First-principles data

According to r2SCAN+rVV10, a rearranged form of fluorinated α-Al2O3(1-102), with terminal F and bridging F, after replacing 1.6 O per nm² by 2 F each (1.22 nm² cell) (remark: a rebuilt layer, which a real surface needn't reach; from a provisional projection) has an average ICOHP per intact back bond to F or O prior to modification, for surface Al subsequently coordinated by 1 added F of -5.13 eV and a mean ICOHP of the retained back-bonds between surface Al bound to 1 newly introduced F and its F and O neighbours, following modification of -4.92 eV.